| compound | space group | case | method | remark | result |
|---|---|---|---|---|---|
| Co2AuAgSn4 | C2/m | - | HSE06 | - | calculated band gap 0.00 eV |
| α-GeS | - | Sb_Ge, 1-in-16 replacement | HSE06 | doubtful: it includes the strain energy of another functional's geometry | substitution energy 1.29 eV |
| CoTeS | P3m1 | isolated sheet, 1-layer | r2SCAN | doubtful | work function 4.54 eV |
| Hf2MnIr | P4/mmm | (110) slab, t_film = 4.5 Å | r2SCAN | - | surface energy 1.82 J/m² |
| BaCa3Se4 | Imma | - | HSE06 | - | lattice constant a 6.175 Å; lattice constant b 6.183 Å; lattice constant c 24.39 Å; density 4.091 g/cm³; mean distance to the nearest neighbour 2.971 Å; mean distance from Ba to its 6 nearest neighbours 3.139 Å |
| ScIn | P4/mmm | - | r²SCAN+rVV10 | - | density of states within about 0.4 eV of the Fermi level 0.794 states/eV per atom |
| Hf2TiS5Se | - | isolated sheet | LDA | - | electron affinity 5.73 eV |
| TiRh2 | Cmmm | - | r²SCAN+SOC | - | calculated band gap 0.00 eV |